Simulation summary

When hexagonal V₂InC in P6₃/mmc, no. 194 is calculated with r2SCAN meta-GGA, the shear modulus is 113 GPa and the Young's modulus is 276 GPa.

When full-Heusler Ni₂MnSb (j: 1.2, double counting: fixed, bands: r2scan, kelvin: 600) is calculated with r2SCAN+DMFT at 600 K with J = 1.2 eV and a fixed double counting, the resistivity's change with a tenth of the assumed scattering rate is 34 % and the paramagnet's electronic thermal conductivity at 600 K by DMFT is 16.3 W/(m K).

We ran DFT (PBEsol) on tetragonal LiCu₂Ga₄ in P4/mmm, no. 123 and found that its phonon-limited resistivity at 300 K along the best direction is 7.19 μΩ cm, its ratio of the highest to the lowest resistivity by direction is 1.39, its phonon-limited resistivity at 77 K by Ziman's formula is 1.46 μΩ cm, its rise of the phonon-limited resistivity with temperature at 300 K is 0.355 % per K, its Drude lifetime of the electrons at 300 K is 10.4 fs and its plasma energy in PBEsol is 7.72 eV.

When Ba4CaTi5O15 in P4/mmm is calculated with HSE06 with spin-orbit coupling where it matters, at 300 K, the density-of-states mass of the holes in HSE06 is 3.52 mₑ.